DFT results

[r²SCAN] Ta5N6 [P63/mcm]: Fermi velocity (RMS average) = 3.29 10⁵ m/s, Drude plasma frequency for E ∥ a = 2.78 eV, plasma energy along the b direction = 2.78 eV, unscreened plasma frequency along c = 3.57 eV
[r²SCAN] FeB-type TiB: Fermi velocity (RMS average) = 4.19 10⁵ m/s, Drude plasma frequency for E ∥ a = 3.32 eV, plasma energy along the b direction = 5.95 eV, unscreened plasma frequency along c = 3.59 eV
[r²SCAN] antiperovskite Sc3InN [Pm-3m]: Fermi velocity (RMS average) = 3.54 10⁵ m/s, Drude plasma frequency for E ∥ a = 2.96 eV, plasma energy along the b direction = 2.96 eV, unscreened plasma frequency along c = 2.96 eV
[r²SCAN] ZrP2 [Pnma]: Fermi velocity (RMS average) = 5.21 10⁵ m/s
[r²SCAN] HfMoTc2 [Fm-3m]: Fermi velocity (RMS average) = 5.22 10⁵ m/s, Drude plasma frequency for E ∥ a = 3.92 eV, plasma energy along the b direction = 3.92 eV, unscreened plasma frequency along c = 3.92 eV
[r²SCAN] Hf3Ir [I-42m]: Fermi velocity (RMS average) = 1.60 10⁵ m/s, Drude plasma frequency for E ∥ a = 1.56 eV, plasma energy along the b direction = 1.56 eV, unscreened plasma frequency along c = 2.18 eV
[r²SCAN] Zr4C3N [R-3m]: Fermi velocity (RMS average) = 8.47 10⁵ m/s, Drude plasma frequency for E ∥ a = 4.88 eV, plasma energy along the b direction = 4.88 eV, unscreened plasma frequency along c = 3.24 eV
[r²SCAN] HfTiN [Cmmm]: Fermi velocity (RMS average) = 4.23 10⁵ m/s, Drude plasma frequency for E ∥ a = 2.93 eV, plasma energy along the b direction = 2.86 eV, unscreened plasma frequency along c = 5.05 eV